rev-vdW-DF2//r²SCAN+rVV10 predicts that Mo(100) + 7.6 N/nm² (adsorbed on the bare surface) (A = 0.79 nm² per surface cell) (remark: r2SCAN+rVV10 missed its lab check on level shifts; r2SCAN+rVV10's magnetism here may be an artefact) has a WF of 3.93 eV and a Φ(modified) − Φ(unmodified) of -0.43 eV.

r2SCAN meta-GGA gives P on Si's site in HfSiO4 [I41/amd] (net spin 1 μB at charge -4 and 0 μB at charge -5) (remark: it has rearranged away from the named sites; one charge is never the lowest (negative U); an unsure charge correction) a generalised configuration coordinate offset ΔQ between the -4 and -5 charge states of 6.08 amu^½ Å and a largest shift in atomic position between the relaxed -4 and -5 charge states of 0.69 Å.